Relaxed structures from a DFT study of interstitial Li at the P core of the 90° Shockley partial in GaP (F-43m)

They can include metastable forms and reference structures, such as a clean host or a free molecule. Learned potentials proposed many of the starting structures, and made any amorphous part.

The defect in the dipole's cell (Ga288LiP288, charge -1), relaxed in r2SCAN:
577
Lattice="18.8726 -18.9398 0.0166 21.1277 18.9398 -0.0294 0 0 15.4207" pbc="T T T"
P 10.552 -9.885 0.011
P 17.264 -9.867 0.005
P 23.905 -9.849 0.003
Ga 19.497 -9.077 0.006
P 19.536 -6.713 0.009
P 26.121 -6.746 0.007
Ga 28.331 -6.02 0.021
Ga 8.269 -5.877 0.01
Ga 21.764 -5.917 0.008
P 28.318 -3.686 0.029
P 21.879 -3.555 0.012
P 8.182 -3.515 0.008
P 15.226 -3.547 -0.002
Ga 3.664 -2.75 0.003
Ga 17.496 -2.761 0.005
Ga 24.103 -2.751 0.01
P 17.827 -0.412 0.006
P 24.369 -0.395 0.012
Ga 7.599 0.395 0.044
Ga 20.057 0.4 -0.003
Ga 26.596 0.407 -0.005
P 27.013 2.748 0.019
P 20.326 2.756 0.004
P 13.811 2.887 -0.005
Ga 16.004 3.603 0.004
Ga 22.565 3.56 0.009
P 16.074 5.946 0.005
P 22.678 5.923 0.002
P 29.394 5.871 0.029
Ga 31.655 6.648 -0.01
Ga 18.279 6.718 -0.002
Ga 24.916 6.713 0.009
P 11.666 9.056 -0.013
P 18.3 9.071 -0.005
P 24.953 9.079 -0.005
Ga 13.88 9.803 0.024
Ga 20.508 9.868 -0.012
Ga 27.19 9.87 0.003
P 27.168 12.239 -0.014
Ga 16.021 12.986 -0.02
Ga 22.683 13.023 -0.024
Ga 30.449 -2.878 0.144
P 3.311 -0.396 0.058
Ga 34.416 0.403 0.094
Ga 29.323 3.483 0.075
P 13.852 12.144 0.064
Ga 13.39 0.587 0.237
P 30.767 -0.586 0.25
Ga 11.165 0.586 1.296
P 11.776 -3.431 1.787
P 10.55 2.832 1.826
P 16.303 -16.177 1.912
Ga 18.525 -15.376 1.924
P 18.417 -13.016 1.928
P 25.041 -12.976 1.912
Ga 13.895 -12.268 1.936
Ga 20.637 -12.227 1.931
P 13.902 -9.878 1.928
P 20.605 -9.867 1.932
P 27.22 -9.852 1.916
Ga 16.147 -9.076 1.936
Ga 22.818 -9.07 1.934
Ga 29.444 -9.126 1.929
Ga 9.439 -9.037 1.942
P 29.437 -6.792 1.935
P 16.191 -6.703 1.941
P 22.845 -6.714 1.937
P 9.453 -6.637 1.931
Ga 18.438 -5.918 1.94
Ga 25.061 -5.937 1.936
Ga 11.712 -5.82 1.87
P 18.563 -3.554 1.949
P 25.136 -3.578 1.942
P 4.833 -3.525 1.937
Ga 20.809 -2.752 1.943
Ga 14.127 -2.701 1.907
P 27.588 -0.445 1.92
Ga 23.319 0.417 1.942
Ga 37.754 0.403 1.856
P 4.072 2.768 1.915
P 17.039 2.754 1.932
P 23.66 2.767 1.945
Ga 32.802 3.389 1.938
Ga 6.242 3.616 1.887
Ga 19.253 3.55 1.937
Ga 12.713 3.672 1.9
P 32.78 5.81 1.915
P 19.36 5.912 1.926
P 26.034 5.918 1.942
P 12.761 6 1.925
Ga 8.368 6.749 1.875
Ga 14.979 6.712 1.932
Ga 21.579 6.715 1.93
P 14.989 9.053 1.943
P 21.615 9.079 1.918
P 28.329 9.073 1.933
Ga 17.187 9.851 1.914
Ga 23.84 9.878 1.921
P 17.149 12.209 1.899
P 23.816 12.244 1.908
Ga 19.348 13.009 1.9
Ga 26.045 13.05 1.914
P 19.235 15.368 1.876
Ga 21.429 16.173 1.88
P 21.115 18.533 1.872
Ga 31.622 -5.98 2
Ga 27.339 -2.803 1.953
Ga 33.801 -2.792 2.02
Ga 7.065 -2.68 1.973
P 33.335 -0.477 1.962
P 14.637 -0.385 1.982
P 21.083 -0.396 1.952
Ga 4.46 0.412 1.969
Ga 16.836 0.39 1.963
P 30.458 2.617 2.007
Ga 25.934 3.549 1.96
Ga 28.295 6.682 1.964
P 31.596 -3.631 2.063
P 6.744 -0.324 2.094
Ga 29.829 0.292 2.182
P 11.316 -0.35 3.522
Ga 34.571 0.389 3.715
Ga 26.117 -9.104 3.849
Ga 12.79 -9.031 3.849
P 12.814 -6.636 3.832
P 28.337 -3.755 3.846
Ga 3.642 -2.757 3.85
Ga 10.759 -2.643 3.766
P 3.309 -0.399 3.848
P 36.792 -0.409 3.819
Ga 1.08 0.407 3.82
Ga 26.579 0.382 3.821
P 34.086 2.726 3.83
P 13.738 2.765 3.816
P 7.28 2.894 3.836
Ga 36.305 3.564 3.818
Ga 9.477 3.663 3.77
P 9.466 6.003 3.796
Ga 18.255 6.692 3.848
Ga 31.672 6.667 3.844
Ga 11.671 6.752 3.85
P 18.287 9.051 3.836
P 24.973 9.101 3.849
Ga 20.495 9.857 3.841
P 20.463 12.218 3.826
P 27.222 12.297 3.838
Ga 16.061 12.95 3.843
Ga 22.674 13.018 3.829
P 22.562 15.377 3.812
Ga 18.173 16.171 3.822
P 19.643 -16.172 3.852
Ga 21.85 -15.375 3.86
P 15.076 -13.015 3.856
P 21.743 -13.018 3.858
Ga 17.305 -12.223 3.858
Ga 23.947 -12.224 3.854
P 10.556 -9.872 3.866
P 17.279 -9.86 3.859
P 23.908 -9.871 3.857
Ga 19.508 -9.073 3.861
P 26.118 -6.765 3.86
P 19.547 -6.711 3.864
Ga 28.336 -6.072 3.859
Ga 15.081 -5.876 3.868
Ga 21.77 -5.913 3.865
Ga 8.341 -5.772 3.865
P 21.885 -3.554 3.871
P 34.892 -3.641 3.872
P 15.179 -3.506 3.88
P 8.363 -3.358 3.868
Ga 24.108 -2.761 3.872
Ga 17.471 -2.743 3.878
P 17.812 -0.394 3.938
P 24.367 -0.404 3.874
Ga 13.526 0.386 3.89
Ga 20.06 0.402 3.912
P 27.059 2.717 3.887
P 20.335 2.759 3.869
Ga 29.403 3.438 3.942
Ga 15.947 3.538 3.852
Ga 22.573 3.564 3.872
P 29.422 5.842 3.9
P 16.045 5.898 3.855
P 22.687 5.931 3.859
Ga 24.927 6.727 3.863
P 11.666 9.087 3.856
Ga 13.883 9.822 3.864
Ga 27.216 9.908 3.852
P 13.867 12.163 3.879
Ga 30.467 -2.905 4.02
Ga 7.734 0.588 4.094
P 29.91 -0.607 4.53
Ga 9.95 0.581 5.163
P 27.872 -0.582 5.544
P 33.533 -0.448 5.616
Ga 33.763 -2.814 5.749
Ga 37.856 0.419 5.731
P 10.518 2.829 5.681
Ga 8.371 6.743 5.739
P 19.277 15.359 5.744
P 16.321 -16.17 5.78
Ga 18.538 -15.37 5.787
P 18.427 -13.01 5.788
P 25.038 -12.973 5.796
Ga 13.948 -12.213 5.783
Ga 20.645 -12.223 5.79
P 20.612 -9.861 5.79
P 27.223 -9.851 5.778
P 13.928 -9.839 5.775
Ga 16.169 -9.058 5.786
Ga 22.826 -9.066 5.785
Ga 29.438 -9.103 5.802
Ga 9.439 -9.032 5.792
P 29.438 -6.764 5.807
P 16.211 -6.693 5.784
P 22.856 -6.711 5.791
P 9.45 -6.635 5.792
Ga 31.65 -6.034 5.829
Ga 18.456 -5.911 5.792
Ga 25.074 -5.944 5.79
Ga 11.708 -5.819 5.777
P 18.588 -3.551 5.795
P 25.159 -3.59 5.796
P 4.807 -3.546 5.773
P 11.76 -3.428 5.777
Ga 27.375 -2.886 5.764
Ga 7.026 -2.694 5.776
Ga 14.081 -2.679 5.827
Ga 20.836 -2.748 5.806
P 6.486 -0.379 5.849
P 21.166 -0.397 5.823
Ga 4.298 0.404 5.812
Ga 23.408 0.417 5.83
P 4.061 2.772 5.779
P 17.012 2.754 5.789
P 23.68 2.773 5.801
Ga 19.236 3.547 5.785
Ga 25.951 3.549 5.791
Ga 32.944 3.537 5.778
Ga 6.241 3.618 5.785
Ga 12.719 3.58 5.751
P 12.748 5.937 5.765
P 19.35 5.91 5.777
P 26.041 5.919 5.791
P 32.846 5.908 5.769
Ga 14.96 6.692 5.778
Ga 21.57 6.714 5.778
Ga 28.299 6.692 5.802
P 14.982 9.039 5.782
P 21.609 9.077 5.769
P 28.329 9.08 5.782
Ga 17.192 9.815 5.767
Ga 23.834 9.873 5.77
P 17.176 12.163 5.752
P 23.806 12.236 5.758
Ga 19.364 12.999 5.758
Ga 26.033 13.036 5.757
Ga 21.463 16.177 5.752
P 21.208 18.544 5.753
P 31.631 -3.695 5.874
Ga 16.668 0.401 5.85
P 30.705 2.694 5.877
P 14.376 -0.326 5.95
Ga 31.369 0.397 6.067
P 9.795 -0.371 7.369
Ga 34.596 0.37 7.51
P 34.882 -3.671 7.634
Ga 10.404 -2.665 7.614
P 36.798 -0.421 7.641
Ga 9.49 3.633 7.625
P 19.647 -16.169 7.722
Ga 21.85 -15.369 7.723
P 15.076 -13.01 7.715
P 21.752 -13.006 7.719
Ga 17.307 -12.217 7.718
Ga 23.948 -12.178 7.713
P 10.56 -9.857 7.723
P 17.282 -9.85 7.718
P 23.926 -9.827 7.714
Ga 19.514 -9.063 7.719
Ga 26.143 -9.055 7.706
Ga 12.802 -9.049 7.706
P 12.843 -6.671 7.686
P 19.558 -6.698 7.723
P 26.172 -6.7 7.719
Ga 8.267 -5.874 7.72
Ga 15.103 -5.899 7.713
Ga 21.79 -5.902 7.724
Ga 28.39 -5.94 7.734
P 28.46 -3.571 7.735
P 8.178 -3.513 7.719
P 15.229 -3.539 7.711
P 21.928 -3.538 7.729
Ga 17.499 -2.754 7.721
Ga 3.675 -2.749 7.72
Ga 24.171 -2.739 7.731
P 17.832 -0.405 7.723
P 24.621 -0.397 7.687
Ga 1.103 0.41 7.741
Ga 20.063 0.406 7.718
Ga 26.973 0.385 7.687
P 27.129 2.743 7.694
P 34.092 2.709 7.696
P 7.33 2.781 7.692
P 20.326 2.764 7.714
P 13.806 2.886 7.705
Ga 15.996 3.607 7.713
Ga 22.564 3.569 7.713
Ga 36.313 3.564 7.688
P 16.069 5.949 7.71
P 22.675 5.931 7.709
P 29.437 5.865 7.724
P 9.459 5.976 7.662
Ga 11.669 6.722 7.691
Ga 18.277 6.713 7.706
Ga 24.914 6.717 7.708
Ga 31.681 6.689 7.697
P 11.665 9.063 7.703
P 18.303 9.061 7.697
P 24.952 9.083 7.701
Ga 13.885 9.795 7.712
Ga 20.508 9.866 7.699
Ga 27.189 9.876 7.703
P 13.873 12.134 7.728
P 20.478 12.224 7.689
P 27.165 12.244 7.692
Ga 16.068 12.923 7.668
Ga 22.69 13.023 7.69
P 22.591 15.382 7.682
Ga 18.16 16.15 7.66
P 3.335 -0.394 7.786
Ga 7.593 0.396 7.755
Ga 29.44 3.469 7.762
Ga 30.695 -2.903 7.864
Ga 13.381 0.588 7.948
P 31.363 -0.61 8.28
Ga 11.158 0.586 9.007
P 33.395 -0.643 9.24
P 11.773 -3.428 9.498
P 10.547 2.831 9.536
P 16.317 -16.175 9.644
Ga 18.536 -15.368 9.649
P 18.425 -13.009 9.646
P 25.042 -12.971 9.626
Ga 13.913 -12.249 9.641
Ga 20.645 -12.216 9.645
P 13.911 -9.863 9.639
P 20.62 -9.854 9.645
P 27.219 -9.845 9.631
Ga 16.156 -9.066 9.646
Ga 22.836 -9.052 9.646
Ga 29.435 -9.115 9.646
P 22.88 -6.692 9.649
P 9.452 -6.631 9.643
Ga 18.448 -5.91 9.649
Ga 25.102 -5.904 9.649
Ga 11.712 -5.815 9.582
Ga 33.793 -2.961 9.552
Ga 14.124 -2.698 9.617
Ga 20.832 -2.742 9.646
P 21.158 -0.389 9.632
Ga 23.433 0.41 9.598
Ga 37.776 0.408 9.596
P 4.075 2.77 9.632
P 17.035 2.76 9.64
P 23.685 2.769 9.624
Ga 32.846 3.444 9.621
Ga 25.958 3.541 9.624
Ga 6.243 3.62 9.601
Ga 19.248 3.558 9.644
Ga 12.71 3.67 9.61
P 32.799 5.846 9.619
P 19.356 5.919 9.639
P 26.043 5.915 9.625
P 12.76 5.997 9.633
Ga 14.977 6.71 9.639
Ga 21.575 6.719 9.638
Ga 28.298 6.697 9.641
Ga 8.368 6.754 9.587
P 14.988 9.05 9.645
P 21.613 9.082 9.632
P 28.329 9.083 9.628
Ga 17.196 9.821 9.623
Ga 23.839 9.879 9.63
P 17.17 12.167 9.603
P 23.815 12.244 9.624
Ga 19.358 12.996 9.614
Ga 26.045 13.049 9.627
P 19.259 15.355 9.593
Ga 21.446 16.172 9.602
P 21.129 18.533 9.611
Ga 9.44 -9.029 9.654
P 29.434 -6.776 9.659
P 16.2 -6.694 9.652
Ga 31.656 -6.101 9.695
P 4.834 -3.526 9.656
P 18.581 -3.545 9.655
P 25.229 -3.54 9.66
Ga 27.459 -2.762 9.683
Ga 7.066 -2.681 9.688
P 14.631 -0.383 9.69
P 27.907 -0.416 9.723
Ga 4.468 0.415 9.697
Ga 16.827 0.396 9.669
P 31.651 -3.785 9.776
P 6.749 -0.325 9.812
P 30.514 2.704 9.755
Ga 30.194 0.371 10.028
P 11.315 -0.349 11.233
Ga 34.322 0.328 11.323
P 12.813 -6.638 11.542
P 34.898 -3.698 11.475
Ga 10.759 -2.643 11.479
P 36.617 -0.428 11.457
Ga 26.668 0.42 11.548
P 34.021 2.678 11.527
P 13.739 2.765 11.526
P 7.281 2.891 11.548
Ga 36.266 3.533 11.531
Ga 9.477 3.66 11.481
P 9.464 5.999 11.506
P 20.459 12.217 11.549
P 27.222 12.294 11.549
Ga 16.067 12.897 11.535
Ga 22.672 13.015 11.547
P 22.559 15.374 11.538
Ga 18.155 16.162 11.512
P 19.65 -16.171 11.573
Ga 21.856 -15.369 11.577
P 15.049 -13.041 11.567
P 21.749 -13.009 11.572
Ga 17.287 -12.237 11.571
Ga 23.954 -12.209 11.567
P 10.556 -9.875 11.577
P 17.272 -9.871 11.569
P 23.924 -9.851 11.57
Ga 19.504 -9.075 11.57
Ga 26.134 -9.07 11.564
Ga 12.787 -9.034 11.561
P 19.552 -6.712 11.571
P 26.157 -6.717 11.578
Ga 28.374 -5.977 11.592
Ga 15.08 -5.877 11.577
Ga 21.779 -5.907 11.571
Ga 8.342 -5.773 11.578
P 28.436 -3.623 11.615
P 15.18 -3.506 11.586
P 21.908 -3.546 11.569
P 8.364 -3.359 11.582
Ga 3.64 -2.76 11.57
Ga 17.471 -2.741 11.578
Ga 24.137 -2.744 11.57
P 3.304 -0.401 11.572
P 17.82 -0.393 11.627
P 24.434 -0.388 11.552
Ga 1.073 0.406 11.554
Ga 13.525 0.386 11.6
Ga 20.074 0.402 11.58
P 20.34 2.76 11.565
P 27.032 2.764 11.577
Ga 15.947 3.543 11.563
Ga 29.328 3.529 11.646
Ga 22.581 3.561 11.559
P 16.043 5.903 11.568
P 22.69 5.928 11.559
P 29.398 5.9 11.589
Ga 11.67 6.744 11.558
Ga 18.254 6.694 11.567
Ga 24.931 6.721 11.557
Ga 31.664 6.663 11.556
P 11.663 9.077 11.563
P 18.283 9.054 11.563
P 24.974 9.095 11.553
Ga 13.888 9.788 11.582
Ga 20.494 9.856 11.558
Ga 27.216 9.906 11.557
P 13.873 12.118 11.609
Ga 30.648 -2.944 11.732
Ga 7.739 0.587 11.809
P 31.118 -0.646 12.073
Ga 9.953 0.582 12.876
P 33.175 -0.594 13.115
Ga 33.749 -2.947 13.315
Ga 37.709 0.403 13.408
P 10.521 2.829 13.392
Ga 8.368 6.736 13.447
P 21.107 18.543 13.443
P 16.29 -16.178 13.483
Ga 18.52 -15.381 13.494
P 18.413 -13.02 13.498
P 25.036 -12.977 13.506
Ga 13.887 -12.276 13.491
Ga 20.635 -12.227 13.499
P 13.899 -9.884 13.483
P 20.606 -9.865 13.499
P 27.215 -9.861 13.488
Ga 16.145 -9.085 13.494
Ga 22.822 -9.063 13.494
Ga 29.429 -9.121 13.505
Ga 9.439 -9.038 13.505
P 29.423 -6.789 13.519
P 16.198 -6.713 13.49
P 22.854 -6.705 13.499
P 9.451 -6.64 13.503
Ga 18.444 -5.924 13.496
Ga 25.071 -5.92 13.501
Ga 11.708 -5.822 13.488
P 4.809 -3.552 13.487
P 18.576 -3.562 13.493
P 25.162 -3.561 13.505
P 11.762 -3.43 13.487
Ga 20.823 -2.756 13.495
Ga 27.373 -2.78 13.519
Ga 7.027 -2.696 13.489
Ga 14.084 -2.68 13.536
P 21.136 -0.403 13.498
P 27.624 -0.426 13.495
Ga 4.303 0.402 13.525
Ga 16.677 0.4 13.549
Ga 23.363 0.418 13.484
P 4.066 2.769 13.49
P 17.018 2.754 13.495
P 23.66 2.772 13.498
Ga 32.761 3.37 13.472
Ga 19.245 3.542 13.491
Ga 6.243 3.616 13.496
Ga 12.723 3.579 13.461
Ga 25.919 3.565 13.506
P 32.774 5.797 13.475
P 12.751 5.935 13.474
P 19.355 5.908 13.491
P 26.029 5.931 13.497
Ga 14.963 6.691 13.498
Ga 21.577 6.706 13.488
Ga 28.283 6.708 13.517
P 14.98 9.039 13.513
P 21.612 9.07 13.482
P 28.323 9.089 13.494
Ga 17.183 9.834 13.493
Ga 23.837 9.864 13.481
P 17.15 12.19 13.49
P 23.807 12.228 13.471
Ga 19.345 13.008 13.473
Ga 26.034 13.029 13.47
P 19.234 15.372 13.461
Ga 21.429 16.181 13.461
Ga 31.64 -6.097 13.566
P 6.489 -0.381 13.562
P 30.415 2.641 13.565
P 31.606 -3.781 13.661
P 14.383 -0.327 13.656
Ga 29.837 0.305 13.773
P 9.801 -0.372 15.081
Ga 10.408 -2.666 15.325
Li 32.803 -1.683 15.314
P 36.648 -0.416 15.33
Ga 9.493 3.632 15.335
P 19.638 -16.176 15.421
Ga 21.842 -15.377 15.427
P 15.046 -13.031 15.421
P 21.741 -13.017 15.426
Ga 17.284 -12.233 15.425
Ga 23.936 -12.194 15.421
Ga 12.791 -9.068 15.414
Ga 26.117 -9.088 15.415
P 12.838 -6.685 15.395
Ga 15.097 -5.909 15.421
P 34.79 -3.584 15.389
Ga 1.066 0.402 15.418
P 34.013 2.708 15.395
P 7.333 2.779 15.402
Ga 36.265 3.545 15.385
P 9.46 5.974 15.37
Ga 11.671 6.717 15.399
P 20.469 12.229 15.398
P 22.576 15.383 15.384
Ga 18.098 16.164 15.377
